Computed values

- Si substituting for W at the coincidence interface of tetragonal WSi2(110) with Si-terminated 3C-SiC(111), substituting for W 2.8 Å from the interface plane, one antisite atom per 0.71 nm², matched at 4:9 surface cells, rotated by 0.2°, SiC strained by -1.7% and -2.5%: DFT-r2SCAN (remark: not checked against measurements; an idealized interface, with no sites tried inside the SiC) segregation energy from a substitutional site in bulk WSi2 (negative if bound) -1.94 eV
- W-site Si at the symmetric tilt grain boundary with (114) boundary plane and [1-10] tilt axis in C11b WSi2, substituting on the most compressed W site, one antisite atom per 0.82 nm²: DFT-r2SCAN (remark: not checked against measurements) segregation energy from a substitutional site in bulk WSi2 (negative if bound) -0.89 eV